Calculated properties

Within r²SCAN+rVV10, a (113)-oriented surface of Cs$_2$CdSn (P4$_2$/m, tetragonal) (remark: may be polar) is found to have a surface energy of 0.4 J m-2.

Within r²SCAN+rVV10, a (012)-oriented surface of Rb$_4$Pd$_2$PoSe$_2$S (Pmm2, orthorhombic) (remark: may be polar) is found to have a surface energy of 0.5 J m-2.

A (111)-oriented surface of Cu$_3$In$_2$GaSe$_6$ (C2, monoclinic) was studied in r2SCAN, where its surface energy equals 0.4 J m-2.

A (11$\bar{1}$)-oriented surface of ScTiO$_2$(BO$_3$) (Cc, monoclinic) was studied in r2SCAN, where its surface energy equals 1.2 J m-2.

Within r2SCAN, the (110) surface of CaRhIr (P4122) is found to have a surface energy of 1.8 J m-2.

A (010)-oriented surface of ZnSbAsO$_4$ (Pbam, orthorhombic) was studied in r²SCAN+rVV10, where its surface energy equals 0.7 J m-2.

Within r2SCAN, the (106) surface of CdZn2Ge3As2P4 (I-42d) is found to have a surface energy of 0.8 J m-2.

Within r2SCAN, a (101)-oriented surface of Mg$_2$Al$_3$Si$_5$ (P4/mmm, tetragonal) is found to have a surface energy of 0.7 J m-2.

A (100)-oriented surface of TlAlGeSiO$_6$ (I4$_1$/a, tetragonal) was studied in r2SCAN, where its surface energy equals 1.0 J m-2.

A (20$\bar{2}$1)-oriented surface of Ta$_3$C$_2$N (P6$_3$/mmc, hexagonal) was studied in r2SCAN, where its surface energy equals 2.7 J m-2.

Within r2SCAN, a (210)-oriented surface of CoNiBe$_2$ (Fm$\bar{3}$m, cubic) (ISPIN = 1) is found to have a surface energy of 3.2 J m-2.

A (001)-oriented surface of Mo$_2$TcGe (P4$_2$/mmc, tetragonal) was studied in PBEsol, where its surface energy equals 2.4 J m-2.

A (0001)-oriented surface of NaHf$_3$Pt$_3$CuSn$_2$Sb$_2$ (R3m, rhombohedral) was studied in r2SCAN (remark: may be polar), where its surface energy equals 0.6 J m-2.

Within r2SCAN, a (01$\bar{1}$2)-oriented surface of Ca$_2$MgPd$_3$ (R$\bar{3}$m, rhombohedral) is found to have a surface energy of 1.0 J m-2.

The (121) surface of PbLa10S16 (P-4) was studied in r2SCAN, where its surface energy equals 0.7 J m-2.

A (001)-oriented surface of Sc$_5$Ta$_2$B$_{12}$ (Immm, orthorhombic) was studied in r2SCAN, where its surface energy equals 0.9 J m-2.

Within r²SCAN+rVV10, a (0001)-oriented surface of NbS$_2$ (R$\bar{3}$m, rhombohedral) is found to have a surface energy of 0.2 J m-2.

The (101) surface of Sr2ZnAs2 (Ibam) was studied in r²SCAN+rVV10, where its surface energy equals 0.8 J m-2.

Within r2SCAN, the (201) surface of RuTeSe (P213) is found to have a surface energy of 1.2 J m-2.

Within r2SCAN, a (10$\bar{1}$0)-oriented surface of ScS (P6$_3$/mmc, hexagonal) is found to have a surface energy of 0.8 J m-2.

A (201)-oriented surface of Y$_4$InAlSi$_4$ (P4/m, tetragonal) was studied in r2SCAN, where its surface energy equals 1.1 J m-2.

Within r2SCAN, a (010)-oriented surface of YMgAlB$_6$ (Pmma, orthorhombic) is found to have a surface energy of 2.0 J m-2.

Within r²SCAN+rVV10, a (120)-oriented surface of ScNb$_4$Te$_4$ (I4/m, tetragonal) (remark: perhaps lowered by a distortion) is found to have a surface energy of 1.0 J m-2.

A (010)-oriented surface of ScTaO$_4$ (Cmmm, orthorhombic) was studied in r2SCAN, where its surface energy equals 0.7 J m-2.